Calculated properties

Q: What does r2SCAN, for its lowest face give for Ba3Sn2O7 (I4/mmm, tetragonal)?
A: The surface energy is 0.54 J/m^2 and the E_vac − E_VBM for this surface is 3.89 eV.